Calculations on InGaMgO4 in R3m, No. 160 with r2SCAN meta-GGA (remark: doubtful) yield a hole effective mass (harmonic mean over directions) of 2.784 m₀. With DFT (PBEsol), we obtain for Ba3SrNb2O9 in P-3m1, No. 164 ([0001]–[11-20] shear strain: +6.75%) a hole effective mass (harmonic mean over directions) of 1.750 m₀, a total energy per atom referenced to zero strain of 11.93 meV/atom and a shear stress τ of 3.688 GPa. Calculations on GeTiO3 in P4mm, No. 99 (pressure: 4 GPa) with AM05 yield a hole effective mass (harmonic mean over directions) of 0.571 m₀. Calculations on Cu2ScInO4 in R-3m, No. 166 with DFT (PBEsol) (remark: doubtful) yield a hole effective mass (harmonic mean over directions) of 8.421 m₀. With DFT (PBEsol), we obtain for Pb2Sn3O8 in C2/m, No. 12 (remark: doubtful) a hole effective mass (harmonic mean over directions) of 1.128 m₀. Calculations on C4H5N3O5 in P-1, No. 2 (biaxial ε∥ = -2.4%, (001) plane) with HSE06+D3(BJ) (remark: doubtful) yield a hole effective mass (harmonic mean over directions) of 4.183 m₀. With DFT-LDA, we obtain for CO2 in P42/mnm, No. 136 (pressure: 2 GPa) (remark: doubtful) a hole effective mass (harmonic mean over directions) of 1.820 m₀. Calculations on HfSi3C4 in P-43m (Imm2 order with 50% unlike pairs) with DFT (PBEsol) yield a hole effective mass (harmonic mean over directions) of 0.766 m₀, a GH of 90.17 GPa, a Hill Young's modulus EH of 234.5 GPa, a maximum zone-centre vibrational frequency of the computational cell of 843.2 cm^-1, a median optical transition energy E_med of 5.055 eV and an energy relative to the Amm2 ordering of -0.203 meV/atom. Calculations on NaGaCr2O8 in C2/m, No. 12 with r2SCAN meta-GGA (remark: doubtful) yield a hole effective mass (harmonic mean over directions) of 2.047 m₀. Calculations on Rb2PbI4 in C2/m, No. 12 with mTASK yield a hole effective mass (harmonic mean over directions) of 1.299 m₀. Calculations on CsGaSe3 in Cc, No. 9 ([100]–[010] shear strain: +4.5%) with DFT (PBEsol) yield a hole effective mass (harmonic mean over directions) of 1.302 m₀, a total energy per atom referenced to zero strain of 1.662 meV/atom and a shear stress τ of 0.354 GPa. Calculations on SnH3Cl in Cmc21, No. 36 with rVV10 (remark: doubtful) yield a hole effective mass (harmonic mean over directions) of 1.466 m₀.